DFT results

Within r2SCAN+rVV10, rearranged bare monoclinic ZrO2(001) after adsorption of 2.8 HF/nm² (1.07 nm^2 surface supercell) (remark: a rebuilt layer, which a real surface needn't reach; from a provisional projection) is found to have a mean H-O ICOHP (added H bonded to 1 O) of -9.31 eV and a mean H-O bond order ICOBI (added H bonded to 1 O) of 0.76.
HBr/GeO2(110) (rutile, 3.7 molecules nm⁻² adsorbed on the clean surface) (1.07 nm^2 surface supercell) was studied in r2SCAN+rVV10 (remark: from a provisional projection; sensitive to the slab's thickness), where its mean H-O ICOHP (added H bonded to 1 O) equals -8.66 eV and its mean H-O bond order ICOBI (added H bonded to 1 O) equals 0.71.
Within r2SCAN+rVV10, clean hexagonal La2O3(0001) after uptake of 7.5 HCl/nm² (1.20 nm^2 surface supercell) (remark: a rebuilt layer, which a real surface needn't reach; from a provisional projection) is found to have a mean H-O ICOHP (added H bonded to 1 O) of -9.45 eV and a mean H-O bond order ICOBI (added H bonded to 1 O) of 0.77.